| compound | theory | remark | result |
|---|---|---|---|
| splitting of surface-bound ZnI into adsorbed zinc and iodine atoms on Mo(110) | harmonic transition-state theory on rev-vdW-DF2 | this method missed its lab check on barriers; a bond is so stretched that an adsorbate may be little more than its pieces; the path may rise further; the barrier may be far too high, as the path may not begin at the reactant's lowest pose; the path may not begin at the reactant's pose; only an estimate, as no saddle converged | log10 of the forward rate coefficient in s⁻¹ at 200 °C 2.1; log10 of the forward rate coefficient in s⁻¹ at 300 °C 3.9; log10 of the forward rate coefficient in s⁻¹ at 400 °C 5.1 |
| dissociation of adsorbed CHCCHC into 2 adsorbed CHC on Ru(10-15) | harmonic transition-state theory on optB88-vdW//rev-vdW-DF2 | the same calculation in rev-vdW-DF2 missed its lab check on barriers | log10 of the forward rate coefficient in s⁻¹ at 200 °C 2.9; log10 of the forward rate coefficient in s⁻¹ at 300 °C 4.8; log10 of the forward rate coefficient in s⁻¹ at 400 °C 6.2; log10 of the backward rate constant in site⁻¹ s⁻¹ at 300 °C and unit coverages -5.0 |